Calculated properties

Q: What does r²SCAN+rVV10 give for the ligand transfer F* + Sn(acac)2 → acac* + SnF(acac), which hands acac to a top Al atom (originally bonded to 5 F) on 5-coordinate surface site on α-AlF3(01-12) (surface area of 1.92 nm² per cell) (remark: this method missed its lab check on barriers; a higher saddle may lie on the way; a lower path may exist; the saddle covers only a later part of the step; the saddle may be that of another motion)?
A: The activation barrier (from the start of the path) is 0.29 eV, the transition-state energy (relative to the separated reactants) is -1.93 eV and the overall barrier (largest rise from any state to a later one, desorption included) is 1.13 eV.

Q: What does HSE06 give for As on Hf's site in monoclinic HfO2 (space group P21/c) (charge 0, spin 1/2, about C1 symmetry, nucleus: O with 1 As at 1.79 Å and 2 Hf at 2.13 to 2.18 Å, 1.79 Å from the atom with the most spin) (remark: this charge is never the stable one)?
A: The isotropic ¹⁷O hyperfine coupling a is -28.1 MHz, the axial ¹⁷O hyperfine coupling b (A∥ = a + 2b) is -16.0 MHz, the quadrupole coupling eQVzz/h of ¹⁷O is -6.38 MHz, the field-gradient asymmetry η is 0.30, the net spin on the atom (in its Voronoi cell) is 0.088 electrons and the net s spin on the atom (in its PAW sphere) is 0.004 electrons.

Q: What does r²SCAN+rVV10 give for the reaction O-H* + MoO2Cl2 → O-MoO2Cl* + HCl at a full inhibitor layer of 3-hexyne (bound by hexyne + H* → C6H11*; 2.7 per nm²) on amorphous TiO2 with 4.1 OH per 100 Å² of surface (A = 1.46 nm² per cell) (remark: an unconfirmed saddle; one patch of a glass that a learned potential made)?
A: The reacting H-Cl distance at the transition state is 1.41 Å, the reacting Mo-O distance at the transition state is 2.12 Å, the reacting O-H distance at the transition state is 1.43 Å and the reacting Mo-Cl distance at the transition state is 3.59 Å.

Task: estimate the DD-RSH-CAM result for the point defect Pt_{Al} in ordered Ga0.125Al0.875N (space group #8) (ordered alloy, Wyckoff position 2a, coordinated by 4 N at an average distance of 1.90 Å).
Answer: lowest stable charge -3 e

Q: What does RPBE on rescaled r²SCAN geometries give for the point defect O_{i} in NiAl (space group #221) (at 1 bar O2, assuming no compound formation) (remark: not checked against measurements; beyond the dilute limit, so only a formal value)?
A: The log10 of the solubility in O atoms per host atom (100 °C) is -0.7 and the log10 of the solubility in O atoms per host atom (400 °C) is -1.8.

Q: What does r²SCAN on r²SCAN+rVV10 geometries give for a surface Ir atom (bonded to 9 Ir; level with the surface's top heavy atom; one of 16 alike) of bare Ir(111)?
A: The Bader charge of Ir (ground state) is -0.07 e and the Bader charge of Ir (with the core hole, counting its charge) is -0.22 e.

Task: estimate the r²SCAN-D4//ωB97X-D3(BJ) result for the gas-phase dissociative ionization e⁻ + Bi(SiH3)2 → Bi(SiH3)⁺ + SiH3 + 2 e⁻ (remark: not checked against measurements).
Answer: thermochemical threshold energy at 0 K 9.59 eV

Task: estimate the scalar-relativistic r²SCAN result for an isolated pair of neutral Zr and Tc atoms (lowest electronic state found, classical scattering by the repulsive part of the potential, Zr striking Tc at rest, by laboratory energy) (remark: not checked against measurements).
Answer: nuclear stopping cross section (at 193 eV) 422 eV Å², nuclear stopping cross section (at 580 eV) 860 eV Å², nuclear stopping cross section (at 1932 eV) 1660 eV Å² and nuclear stopping cross section (at 5795 eV) 2610 eV Å²